Calculated properties

At the r2SCAN level, hexagonal GdZrAu2Ga2 (P-6m2, no. 187) shows a field gradient Vzz (Gd) of -10.8 ×10²¹ V/m², a field gradient's asymmetry (Gd) of 0.00, a quadrupole coupling size (Gd) of 331 MHz, a highest NQR line (Gd) of 165 MHz, a field gradient Vzz (Zr) of -1.68 ×10²¹ V/m² and a field gradient's asymmetry (Zr) of 0.00.
At the r2SCAN+rVV10 shifted to the HSE06 gap level, monoclinic C13H16O3 (P2_1, no. 4) shows a refractive index at long wavelengths of 1.64, an electronic permittivity of 2.68, a refractive index at 589 nm of 1.66, a birefringence at long wavelengths of 0.036, a birefringence at 589 nm of 0.040 and a Abbe number of 50.
At the r2SCAN level, tetragonal Nb5RuPt4 (P4/mmm, no. 123) shows a resistivity times mean free path along worst axis of 20.4 ×10⁻¹⁶ Ω m².
According to r2SCAN+rVV10, triclinic RbCd2PuCl8 (P-1, no. 2) has an energy above hull of 95 meV/atom, a cohesive energy of 3.34 eV/atom, a density of 3.99 g/cm³ and a formation energy with spin-orbit coupling of -1.853 eV/atom.